Simulation summary

## InGaZnO4 in the amorphous state, O atom (bonded to 2 In and 1 Zn; 1.61 Å from the defect) at interstitial H (charge -1; as a hydroxyl; nearest metals Ga at 2.6 Å, Zn at 2.6 Å, Zn at 2.8 Å, In at 2.9 Å and In at 3.1 Å)
HSE06 on r2SCAN geometries results
remark: such values missed their lab check; a learned potential made the glass; metals trap two of the electrons, and in HSE06 such forms are almost never as stable as charge +1
¹⁷O C_Q: 3.20 MHz